beta-Si3N4 (P63/m), interstitial Ti, charge 0, spin 1, about Ci symmetry, nucleus: Si with 4 N at 1.72 to 1.76 Å, 2.8 Å from the atom with the most spin, mean of 2 alike; HSE06 hybrid DFT (remark: this charge is never the stable one); net spin on the atom (in its Voronoi cell): 0.028 electrons; net s spin on the atom (in its PAW sphere): -0.001 electrons; net p spin on the atom (in its PAW sphere): 0.004 electrons; net d spin on the atom (in its PAW sphere): 0.006 electrons
one Ne atom on free-standing monolayer h-BN with a single B vacancy; r2SCAN+rVV10; zero-point correction to the energy relative to the free gas (at the transition state for passing through): 0.050 eV